{"compound": "cubic CoSe₂", "method": "PBE", "net magnetization [μB/atom]": 0.3}